{"formula": "otherwise H-covered Si(001)-2×1", "case": "reaction CH2CH(CH3)2* → H* + CH2C(CH3)2(g) (β-hydride elimination; the group's β H atom goes to the Si atom that bore the alkyl) at the two atoms of one dimer (Si-CH2CH(CH3)2 and Si-H), 2.36 nm² cell", "xc": "HSE06-D3(BJ)//r2SCAN+rVV10", "remark": "its k-points omit Γ, so the gap may be too wide", "slab LUMO energy relative to vacuum after the reaction step (any gaseous product removed) [eV]": -3.22}